Calculated properties

GaIn3Zn4Zr8 in No. 71
functional: SOGGA
remark: doubtful: it includes the strain energy of another functional's geometry
formation energy referenced to the I4/mmm phases of Zr2ZnIn and Zr2ZnGa: 1.842 meV per atom